Computed values

AlN(0001) with 0.75 ML OH and 0.25 ML H$_{2}$O on the top-layer Al atoms, band of the rock of OH2 bonded to Al (3 modes per cell), 1.0 nm² cell | r²SCAN+rVV10 (remark: the slab has an unscreened polarization field; noisy force constants) | lowest harmonic frequency in the band 1121 cm-1 | harmonic frequency ω of the band's highest-frequency mode 1157 cm-1
wurtzite-type ZnO(10$\bar{1}$0), clean surface, reaction ZnCl2(en)* + 2 H* (on O) → Zn vacancy holding 2 H + ZnCl2(en)(g) (en = ethylenediamine) at a top Zn atom (originally bonded to 3 O), 1.34 nm² cell | ωB97M-V//r²SCAN+rVV10 (remark: not checked against measurements; a state may be metastable) | desorption energy of the volatile etch product 3.37 eV
ordered GeSe$_{0.75}$S$_{0.25}$ [P$\bar{1}$], interstitial chromium, an ordered alloy | r²SCAN+rVV10 with HSE06 band edges (remark: a lower state may be missing) | zero-phonon line energy E$_{ZPL}$ for capture of an electron by the defect with charge +2 0.95 eV
a-ZrO$_{2}$-coated a-Al$_{2}$O$_{3}$, O atom (bonded to 3 Zr at 2.07 to 2.21 Å; 5.8 Å into the amorphous ZrO2 from the interface) in a stack | PBEsol ΔSCF on HSE06 geometries (remark: atoms' shifts narrowly missed their lab check; one small model of the interface) | oxygen 1s binding energy minus its average over the interior of the amorphous ZrO$_{2}$ layer -0.04 eV | O 1s binding energy shift without final-state screening, measured from the average line inside the amorphous ZrO$_{2}$ -0.04 eV | O 1s final-state shift vs. the mean BE inside the a-ZrO$_{2}$ layer 0.00 eV
gas-phase dissociation AlMe2(SMe) → AlMe(SMe) + CH3 | B2GP-PLYP-D3(BJ)//ωB97X-D3(BJ) (remark: not checked against measurements) | BDE at 0 K 3.40 eV
beta-Ga$_{2}$O$_{3}$ [C2/m], lithium at the gallium position, on the 4i site with 4 O neighbours at a mean 1.85 Å | DFT-HSE06 (remark: this charge state isn't settled) | distance between Li and its nearest neighbor O in the 0 charge state 1.85 Å | Li off-site displacement, q = 0 0.18 Å | distance between Li and its nearest neighbor O in the -1 charge state 1.85 Å | Li off-site displacement, q = -1 0.18 Å | distance between Li and its nearest neighbor O in the -2 charge state 1.87 Å | Li off-site displacement, q = -2 0.01 Å
Mo(110) with one threefold-site O atom per two top-layer Mo atoms (2×1 periodicity), surface O atom (bonded to 3 Mo, and to W of the adsorbate; 0.1 Å above the adsorbate-free surface's top heavy atom) beside reacted W(CO)6 (split into C5O5W (on Mo and O) and CO (on Mo)), coverage 0.89 per nm² | r²SCAN ΔSCF on r²SCAN+rVV10 geometries (remark: its lab check passed, but had no case like this; other products may be lower) | Fermi-referenced O 1s XPS binding energy calibrated to a single measured peak 530.77 eV
silicon oxycarbide (amorphous, 9 at% C, 0 at% H, model formula Si$_{42}$C$_{10}$O$_{64}$), one CO2 molecule, at one cell's lowest site, centred 2.91 Å from the nearest atom of the undisturbed glass, closest contact C to O 2.93 Å | rev-vdW-DF2 on r²SCAN+rVV10 geometries (remark: not checked against measurements; the glass is a bond-switching model; for the intact gas, which may also react with the glass) | incorporation energy E$_{inc}$ (free-gas reference, negative means bound) -0.47 eV
gaseous CuO2⁺, rearranged, cation of: copper dioxide | ωB97M-V//ωB97X-D3(BJ) | spin multiplicity of the ground state 5
the reaction Ru(EtCp)(dmpd)* → Ru(dmpd)* + (EtCp)* on Ru(0001) precovered with 5.0 O per nm², 1.59 nm² cell, dmpd: 2,4-dimethylpentadienyl | RPBE//rev-vdW-DF2 (remark: the saddle is mainly another motion than the bond's breaking; the clean surface's value is doubtful) | transition-state energy relative to that on the clean surface, both referenced to the gas phase 0.65 eV
underdense amorphous InGaZnO$_{4}$ of density 5.53 g/cm³, O atom (of a hydroxyl; neighbours Zn at 1.96 Å (which has 5 O), Zn at 2.11 Å (5 O), In at 2.26 Å (5 O); H at 0.974 Å; 0.97 Å from the defect) at interstitial H (charge +1; as a hydroxyl; nearest metals Zn at 2.3 Å, Zn at 2.4 Å, In at 2.5 Å, Ga at 2.7 Å and Ga at 3.4 Å) | LAK ΔSCF on r²SCAN geometries (remark: a learned potential made the glass; without the cell's charged background, about 0.2 eV higher per unit of positive charge) | ΔE$_{B}$(O 1s) with respect to the pristine-film O average 1.74 eV
InGaZnO4 (R3m) with W on 6.25% of the In sites (7.7×10²⁰ cm⁻³), crystal with Ga and Zn in separate layers, periodic array of neutral dopants, at the undoped r2SCAN lattice, site symmetry 3m, no spin-orbit coupling | LAK on r²SCAN geometries (remark: not checked against measurements; its carriers are neither clearly free nor bound) | supercell magnetic moment per dopant atom 2.53 μ_B | local magnetic moment of W 1.96 μ_B | magnetic moment on the neighbours of W 0.02 μ_B
dissociative electron attachment to gas-phase CoCl(NH$_{2}$) forming NH$_{2}$⁻ and CoCl | PBE0-D3(BJ)//ωB97X-D3(BJ) (remark: not checked against measurements) | thermochemical threshold E$_{th}$(0 K) 2.84 eV
amorphous Al2O3 between TiN(001) electrodes with 5.2 more O per nm², Ti atom (bonded to 4 N at 2.02 to 2.15 Å and 2 O at 2.03 to 2.22 Å; 2.2 Å from the defect's centre; in the electrode's outer plane) at an N vacancy (in the electrode's outer plane) in a stack | r²SCAN ΔSCF (remark: atoms' shifts narrowly missed their lab check; one small model of the interface; the stack has a lower, rebuilt form; includes a wider rearrangement of the stack; atoms move off their sites) | XPS binding energy of Ti 2p3/2 with respect to the Fermi level, calibrated to a single experimental line 455.83 eV | ΔE$_{B}$(Ti 2p) relative to the electrode-interior average without the defect 0.80 eV
ruthenium interstitial in amorphous Nb$_{2}$O$_{5}$, charge +3, mean over cells | DFT-r2SCAN (remark: not checked against measurements; a learned potential made the glass) | activation barrier for moving 10 Å from the ground-state site 2.24 eV
Zr$_{2}$Si [I4/mcm], interstitial oxygen | LAK + defect scattering theory (remark: not checked against measurements) | direction-averaged residual resistivity per atomic percent in the dilute limit 34.8 μΩ cm per at.%